DFT results

HfSiO₄ (hafnium orthosilicate) in F-43m, cubic, (110) facet, 8.7 Å thin film | PBE | electron affinity 5.17 eV
ordered WSe₁.₅Te₀.₅ in P2₁/m, monoclinic, 2D form, thickness of 2 layers | r²SCAN+rVV10 | electron affinity 3.50 eV
SnBiSbSe4 in R3m, sheet, 1 layer | LDA (remark: doubtful) | electron affinity 5.17 eV
Pb3SeTe2 in I4/mmm, (110) surface, 12.7 Å film | PBE+rVV10L | electron affinity 3.61 eV
α-tin(II) sulfide(110), 3.8 Å thin film | PBE | electron affinity 4.22 eV [measured: SnS (Pnma): electron affinity 3.65 eV (single crystal, 300 K, XPS and IPES)]
hexagonal sodium bismuthide(0001) in P6₃/mmc, hexagonal, 14.4 Å thin film | LDA | electron affinity 2.45 eV
ordered Mg₀.₂Hg₀.₈Te(100) in I-4m2, tetragonal, 9.2 Å thin film | PBEsol | electron affinity 4.27 eV
monoclinic KO₃Cl(010), 5.6 Å thin film | revTPSS | electron affinity 1.00 eV
ScBiSb₂Te₆, 2D form | r2SCAN (remark: doubtful) | electron affinity 4.02 eV
BN (boron nitride) in P-6m2, hexagonal, 2D form, thickness of 3 layers | r2SCAN | electron affinity 1.01 eV [measured: BN (cubic, F-43m): electron affinity -0.3 eV]
LaSi2NbO8 in I-4m2, (100) surface, 10.3 Å film | PBEsol | electron affinity 4.47 eV
Ga₂AlAsSb₂(010) in Imm2, orthorhombic, 4.2 Å thin film | PBEsol | electron affinity 3.90 eV
rutile stannic oxide(001), 9.7 Å thin film | r²SCAN+D3(BJ) | electron affinity 5.57 eV [measured: SnO2 (P42/mnm): electron affinity 4.8 eV]
In₆Te₂Se₃S in Cm, monoclinic, 2D form, thickness of 2 layers | r²SCAN+D3(BJ) | electron affinity 4.28 eV
TiVO4 in Pmn21, (010) surface, 3.7 Å film | HSE06+D3(BJ)-ATM (remark: doubtful: the step to a band edge, which was taken from another method's bands, may not hold here) | electron affinity 4.24 eV
hexagonal delafossite ScCuO₂(11-20), 6.5 Å thin film | HSE06 | electron affinity 1.63 eV
ordered Al₀.₇₅In₀.₂₅As₀.₂₅Sb₀.₇₅(11-20) in R3m, rhombohedral, 13.0 Å thin film | r2SCAN | electron affinity 4.27 eV
ordered Ga₀.₇₅Al₀.₂₅As(010) in Cm, monoclinic, 8.2 Å thin film | PBE | electron affinity 3.97 eV
GaN (gallium(III) nitride), slab cut parallel to the (001) plane, ~8 Å thick | HSE06@PBE | electron affinity 3.99 eV
t-zirconium dioxide(100), 9.1 Å thin film | PBEsol | electron affinity 2.28 eV [measured: ZrO2 (phase not stated): electron affinity 2.4 eV]
ordered Mg₀.₅Cd₀.₅Cl₂ in P2/c, monoclinic, 2D form, thickness of 2 layers | PBE+D3(BJ) | electron affinity 3.74 eV
PbZrBr₆ in P312, trigonal, 2D form, number of layers: 1 | r²SCAN+D3(BJ) | electron affinity 4.20 eV
In₂CS(11-20) in P3m1, trigonal, 3.8 Å thin film | HSE03 | electron affinity 3.78 eV
MgZnF4 in Cmmm, (100) surface, 13.4 Å film | HSE06@PBE | electron affinity 4.27 eV